Simulation summary

Calculations on Cu₂NiTa in P4mm with PBEsol yield a density of states within about 0.2 eV of the Fermi level of 0.525 states/eV per atom, a mean Fermi velocity of 4.490 10⁵ m/s, a shear modulus (Hill average) of 55.32 GPa, a Young's modulus (Hill average) of 151.5 GPa, an elastic constant C11 of 231.7 GPa and an elastic constant C12 of 173.2 GPa. With PBEsol, we obtain for CrTaAs2 in P-3m1 an elastic constant C33 of 206.9 GPa, an elastic constant C44 of 149.3 GPa, a highest zone-centre vibration of the computed cell of 266.3 cm⁻¹, a largest spin moment on one atom of 2.490 μB, a Poisson's ratio (Hill average) of 0.270 and a longitudinal speed of sound in a polycrystal of 4.949 km/s. Calculations on InZrSc₂O in P4/mmm with r2SCAN yield a calculated band gap of 0.0 eV. Calculations on VZrHf₂N₄ in P6̄m2 with PET-MAD-S 1.6 (machine-learned potential) yield an energy of formation of -1.7 eV per atom. Calculations on Ni₅Ag in Pmmm with r2SCAN yield a density of states within about 0.2 eV of the Fermi level of 1.139 states/eV per atom, a spin polarisation near the Fermi level of -74.65 % and a largest spin moment on one atom of 0.779 μB. With r2SCAN, we obtain for Zn₃MgO₄ in Cmmm (-3.6% axial strain in the [100] direction) an energy relative to the unstrained cell of 9.456 meV/atom and a uniaxial stress, positive in tension of -8.958 GPa. Calculations on Mg4SSe2Te in P-4m2 (-0.8% uniaxial strain along [110]) with PBEsol yield a lowest optical phonon at the zone centre (negative if imaginary) of 46.57 cm⁻¹, a mean electronic relative permittivity of 4.919 and a long-wavelength refractive index (mean over directions) of 2.218. Calculations on BiSAt in P2₁/m with r2SCAN yield a lowest optical phonon at the zone centre (negative if imaginary) of 35.50 cm⁻¹, a mean electronic relative permittivity of 7.588 and a long-wavelength refractive index (mean over directions) of 2.755. Calculations on TiLi₂N₂ in P3̄m1 with LDA+U yield a static permittivity of 45. Calculations on Ru₄WTa in Cmmm with PBEsol yield a density of states within about 0.2 eV of the Fermi level of 1.105 states/eV per atom, a shear modulus (Hill average) of 68.48 GPa, a Young's modulus (Hill average) of 189.3 GPa, a Poisson's ratio (Hill average) of 0.382, a longitudinal speed of sound in a polycrystal of 5.024 km/s and a transverse speed of sound in a polycrystal of 2.192 km/s. Calculations on W₂TaTi in F4̄3m with BEEF-vdW yield a volume of 17 Å³ per atom. Calculations on Ca2Mg4TeS5 in C2/m with DSH yield a calculated band gap of 3.0 eV. Calculations on Al₂SrP₂ in R3̄m with r2SCAN (remark: without LO-TO splitting) yield a top optical phonon of 445 cm⁻¹. With MACE-MPA-0 (machine-learned potential), we obtain for Co₅Fe₄ in I4/mmm an elastic constant C11 of 275.1 GPa, an elastic constant C12 of 42.91 GPa, an elastic constant C13 of 127.5 GPa, an elastic constant C33 of 184.7 GPa and an elastic constant C44 of 105.5 GPa. Calculations on Sn₄GeTe₅ in R3̄m with PBEsol yield a volume of 30 Å³ per atom. With PBEsol, we obtain for Ru₂YSiP in I4mm an elastic constant C33 of 278.3 GPa, an elastic constant C44 of 96.56 GPa, a Poisson's ratio (Hill average) of 0.253, a longitudinal speed of sound in a polycrystal of 6.561 km/s, a transverse speed of sound in a polycrystal of 3.774 km/s and an elastic Debye temperature of 498.3 K. With SevenNet-0 (machine-learned potential), we obtain for Sc₂Sr₂O₅ in C2/m (under an applied pressure of 5 GPa) a volume of 14 Å³ per atom. Calculations on NbScO₄ in Cmc2₁ ((001) plane strained biaxially by +0.8%) with PBEsol yield a volume of 13 Å³ per atom. Calculations on Zr2CO in R-3m (+0.5% uniaxial strain along [0001]) with PBEsol yield a density of states within about 0.2 eV of the Fermi level of 0.297 states/eV per atom, a mean Fermi velocity of 6.774 10⁵ m/s, a Drude plasma energy (mean over directions) of 5.996 eV, a Drude plasma energy (in the basal plane) of 6.795 eV, a Drude plasma energy (along c) of 3.936 eV and a resistivity times mean free path, ρλ (mean over directions) of 11.37 10⁻¹⁶ Ω m². Calculations on Ti₃HfN₄ in Pmmm with HISS yield a calculated band gap of 0.0 eV. With DD-RSH-CAM, we obtain for Cs₂FrI₃Cl₆ in C2/m a calculated band gap of 4.8 eV. With LDA, we obtain for β-SrCN₂ in R3̄m (under an applied pressure of 4 GPa) a hole mass (harmonic mean over directions) of 0.816 m_e. Calculations on Zn₂MgSrH₈ in Cmmm with mBEEF yield a mean electron mass of 0.38 electron masses. Calculations on PdRbCsH₄ in P4̄n2 with optB86b-vdW yield a calculated band gap of 2.9 eV.